Simulation summary

Calculations on the La<sub>Zr</sub>-La<sub>Hf</sub> complex in HZO (Pc) (polar orthorhombic phase, Hf and Zr in alternate (001) planes, charge -1, spin 1/2, about C1 symmetry, nucleus: O with 2 Hf at 2.07 to 2.11 Å and 1 Zr at 2.16 Å, 2.68 Å from the atom with the most spin) with HSE (remark: this charge is never the stable one; the defect's images may have set the spin's place) yield a ¹⁷O A<sub>iso</sub> of -6.13 MHz, an anisotropic ¹⁷O hyperfine coupling constant b (A∥ = a + 2b) of -6.24 MHz, a nuclear quadrupole coupling constant of ¹⁷O of 1.17 MHz, an EFG asymmetry parameter η of 0.68, a Voronoi spin population of the atom of 0.035 electrons and a s-projected spin magnetization within the atom's PAW sphere of 0.001 electrons.
Calculations on NH<sub>3</sub>* + F* → NH<sub>2</sub>* + HF* on Ru(0001) (11.8 F/nm² precoverage) (1.02 nm² cell) with r²SCAN+rVV10//rev-vdW-DF2 (remark: the same calculation in rev-vdW-DF2 missed its lab check on clean surfaces' barriers; an adsorbed state may be short-lived) yield an E<sub>a</sub> of the reverse step, with the products adsorbed apart as the reference of 1.25 eV.
With HSE, we obtain for an O vacancy plus H close to the interface between monoclinic-phase HfO<sub>2</sub>(001) and amorphous SiO<sub>2</sub> (1.5 Å into the monoclinic HfO2 from interface 1) (remark: one site in one model; the passivant doesn't stay bonded at the defect; the defect moves or rebonds away from this site; its depth differs with its charge; this method missed its lab check) an isotropic hyperfine coupling constant A<sub>iso</sub> of the 177Hf nucleus with the most spin density, charge state +2 of 258.7 MHz.
Calculations on the band of the symmetric C-H stretch of CH3 bonded to Hf (one mode per cell) at the reacting site after the step O-H* + HfCp2Me2 → O-Hf(C5H5)2Me* + CH4 on α-cristobalite SiO<sub>2</sub>(101) surface with 4.9 single silanol groups per nm² (1.6 nm² cell) with rev-vdW-DF2 (remark: such values missed their lab check in r2SCAN+rVV10; the product may have lower forms) yield a wave number (harmonic) of 2897 cm^-1.
With r²SCAN, we obtain for interstitial Zn at the Ga core of the 30° Shockley partial in GaP (F-43m) (Burgers vector 1/6⟨112⟩, line along ⟨110⟩, glide plane (111), core structure: glide set, with its core atoms paired along the line, one defect per 15.4 Å of line) (remark: this method missed its lab check in Si) a defect–dislocation interaction energy at E<sub>F</sub> = E<sub>g</sub>/2 above the VBM, attraction counted as positive, charge 0 at the core and +2 in bulk of 1.59 eV, a defect–dislocation binding energy for q = +2, positive for attraction of 1.38 eV, a defect–dislocation binding energy for q = +1, positive for attraction of 1.39 eV and a defect–dislocation binding energy for q = 0, positive for attraction of 1.65 eV.
With HSE06 on r²SCAN geometries, we obtain for a Zn atom (neighbours O at 1.85, 1.88 and 1.89 Å; nearest metal Zn at 2.88 Å; 2.35 Å from the defect) at an O vacancy (charge +2; the missing O was bonded to 1 In and 2 Zn; nearest metals In at 2.1 Å, Zn at 2.3 Å, Zn at 2.4 Å, Zn at 3.1 Å and Zn at 3.1 Å) in amorphous oxide of In and Zn in the atomic ratio 1:5 (remark: such values missed their lab check; a learned potential made the glass) a ⁶⁷Zn NQCC (C_Q) of 59.4 MHz and an EFG asymmetry parameter η of 0.21.
With r²SCAN, we obtain for an In atom (with a share of the trapped electrons; neighbours O at 2.15, 2.16, 2.19 and 2.27 Å; nearest metal Ga at 2.65 Å; 1.77 Å from the defect) at an O vacancy holding one H (charge -1; as H on metal; the missing O was bonded to 1 In and 2 Ga; nearest metals Ga at 1.7 Å, In at 1.8 Å, Ga at 2.2 Å, Ga at 3.2 Å and Ga at 3.3 Å) in amorphous oxide of In and Ga in the atomic ratio 1:5 (remark: such values missed their lab check, which had only other elements; a learned potential made the glass; metals trap two of the electrons, and in HSE06 such forms are almost never as stable as charge +1) a QCC C_Q for In-115 of 322 MHz and an EFG asymmetry parameter η of 0.69.
Calculations on a C atom (bonded to O and 2 C, and to N of the surface) of intact adsorbed hexafluoroacetylacetone (enol) on amorphous Si<sub>2</sub>N<sub>2</sub>O with surface densities of 1.7 NH<sub>2</sub>, 3.4 OH and 3.4 NH per nm² (coverage 0.85 per nm²) with r²SCAN+rVV10 (remark: one small patch, and a learned potential made the glass; the surface is metastable, as it has a lower form; at best metastable, as a reacted form is lower) yield a bond length d(C-O) of 1.38 angstrom, a shortest C–C bond length of 1.48 angstrom, a longest C-C bond distance of 1.55 angstrom, a C(adsorbate)-N(surface) bond distance of 1.52 angstrom and a height relative to the topmost heavy atom of the surface before adsorption of 0.5 angstrom.